(0001) surface of β-Si3N4 terminated by NH2 (6.0 nm⁻²) and NH (6.0 nm⁻²), etch step (*N)2Si(OH)2 + H2O(g) → (*N)Si(OH)3 + *NH (H2O breaking the Si-N back bond, with a neighbouring group of the surface as the proton's relay; once the site has reacted with 1 H2O; the site also has a dative bond to *NH2), 1.50 nm² surface cell / r²SCAN+rVV10 (remark: other bonds change too; charges from the smooth valence density) / summed Bader partial charge of the atoms supplied by the gas (after reaction, before product desorption) -0.35 e
F-terminated α-cristobalite SiO2(101) (4.9 F nm⁻²), etch step (*O)2SiF2 + CF2(g) → (*O)SiF2-CF2-*O (CF2 inserting into the Si-O back bond; once the site has reacted with 1 HF), 1.63 nm² surface cell / r²SCAN+rVV10 (remark: charges from the smooth valence density) / q_Bader(TS) summed over the atoms from the gas -0.19 e / summed Bader partial charge of the atoms supplied by the gas (after reaction, before product desorption) -0.10 e
bare monoclinic ZrO2(-111), etch step PF3(g) → F (on 1 Zr) + PF2 (on 1 O and 2 Zr) (PF3 breaking its P-F bond), 1.33 nm² cell / r²SCAN+rVV10 (remark: the saddle covers only a later part of the step; charges from the smooth valence density) / q_Bader(TS) summed over the atoms from the gas -0.06 e